According to r²SCAN, orthorhombic Ir₂LaSi in Cmcm has a formation energy of -1.1 eV/atom.
At the r²SCAN+rVV10 level, triclinic C₂₈H₂₆N₂Te₂ in P-1 shows a formation energy of 0.0 eV/atom.